PBEsol gives GdYMn2Fe2Si4 in C222, No. 21 a mean distance from Gd to its 16 nearest neighbours of 3.081 Å.